| Compound | Case | Method | Remark | Result |
|---|---|---|---|---|
| reaction 2 MoOCl4(g) + 7/2 SiH3N(CH3)2(g) → MoSi2(s) + MoO2Cl2(g) + 3/2 SiCl4(g) + 7/2 CH3NCH2(g) + 7 H2(g) | - | ωB97M-V with measured sublimation enthalpies and rev-vdW-DF2's formation energy of the solid | this method missed its lab check | reaction enthalpy at 298 K -2.88 eV |
| wurtzite AlN | interstitial oxygen atom, charge -2, atom: O with 3 Al at 1.79 Å, part of the defect | PBEsol ΔSCF on r²SCAN geometries | such values missed their lab check | core-level O 1s binding-energy shift (relative to O on N's site at charge +1) -5.21 eV |
| an isolated pair of neutral Cr atoms | lowest electronic state found, relative to the separate atoms | scalar-relativistic r²SCAN | not checked against measurements | interaction energy (1.8 Å apart) -0.402 eV |
| short-circuited Al(111)/wurtzite Al0.67Sc0.33N(0001)/Al(111) capacitor | 8 cation planes thick, ordered alloy with zigzag chains of the rarer cation, fcc Al strained to fit the film, abrupt single-domain model, with 1 N removed and 1 O added for each outermost cation at its top interface, polarized away from the top interface | RPBE on r²SCAN+rVV10 geometries | the same calculation in HSE06 missed its lab check | electron barrier (interface that the polarization points away from) 0.53 eV; electron barrier (interface that the polarization points toward) 0.99 eV; hole barrier (interface that the polarization points away from) 2.53 eV; hole barrier (interface that the polarization points toward) 2.07 eV |
| gas-phase dissociative ionization e⁻ + ZrCl3(acac) → ZrCl3 + acac⁺ (rearranged) + 2 e⁻ | acac: acetylacetonato | ωB97M-V//ωB97X-D3(BJ) | not checked against measurements | thermochemical threshold energy at 0 K 13.42 eV |
| the reaction CH2CHCCH2O* + O* → CHCHCCH2O* + OH* on Ru(10-11) | - | harmonic transition-state theory on r²SCAN+rVV10//rev-vdW-DF2 | the same calculation in rev-vdW-DF2 missed its lab check on barriers | log10 of the forward rate constant in s⁻¹ (200 °C, per site at unit coverages) 0.3; log10 of the forward rate constant in s⁻¹ (300 °C, per site at unit coverages) 2.6; log10 of the forward rate constant in s⁻¹ (400 °C, per site at unit coverages) 4.2; log10 of the backward rate constant in s⁻¹ (300 °C, per site at unit coverages) 5.0 |
| amorphous Zr2Al2O7 | reaction Al-O + H2O → Al-OH + H-O of one molecule with one Al-O bond, at one 1.81 Å bond picked as typical, with the attacked Al bonded to 5 O, and the leaving O to 1 Al and 2 Zr at angles of 112° and 133° to the bond | r²SCAN+rVV10 | barely checked against measurements; a learned potential made the glass; other bonds change too; probably about 0.2 eV too low, to judge by coupled cluster on molecules; the search is unsure in glasses with a metal; the attacked bond doesn't fully break; a higher saddle may lie on the way | transition-state energy (relative to the free gas and the empty glass) 1.09 eV |
| gas-phase reaction TeHI → Te + HI | - | ωB97M-V//PBE0-D3(BJ) | not checked against measurements; spin-contaminated; the products need a change of spin | activation enthalpy at 298 K (one step) 157.1 kJ/mol; Gibbs energy of activation at 298 K and 1 bar (one step) 155 kJ/mol; Gibbs energy of activation at 500 K and 1 bar (one step) 155 kJ/mol; Gibbs energy of activation at 700 K and 1 bar (one step) 156 kJ/mol |